Within r2SCAN, LaAgCdP2 (P3m1) (remark: without LO-TO splitting) is found to have a top zone-centre optical mode of 281 cm-1.

Within r²SCAN+rVV10, Ba2BiBr (R-3m) (remark: without LO-TO splitting) is found to have a top zone-centre optical mode of 105 cm-1.

Li2GeO3 (Cmc2_1) was studied in HSE06 (remark: without LO-TO splitting), where its top zone-centre optical mode equals 820 cm-1.

Ca2SbBr (R-3m) was studied in r²SCAN+rVV10 (remark: without LO-TO splitting), where its top zone-centre optical mode equals 212 cm-1.